{"compound": "O vacancy near the Al2O3/As-terminated In0.5Ga0.5As(001) interface", "system": "3.6 Å into the amorphous Al2O3 from interface 2, the lower As-terminated (001) face of In0.5Ga0.5As against Al2O3, at a site bonded to 3 Al", "method": "HSE06 hybrid DFT", "remark": "one site in one model; shallow levels aren't counted; includes a wider rearrangement of the stack; a lower structure may be missing", "charge state stable throughout the band gap of In0.5Ga0.5As [e]": 2}